DFT results

C3Hf2Zr (C2/m), V_Zr⁰ defect, 24-atom supercell by r2SCAN-L → density of states within about 0.4 eV of the Fermi level 0.336 states/eV per atom
Nb2Ta9V3 (P1) by r2SCAN → density of states within about 0.4 eV of the Fermi level 1.384 states/eV per atom, energy of mixing from Ta6Nb and V6Nb in the R-3 structure 29.62 meV/atom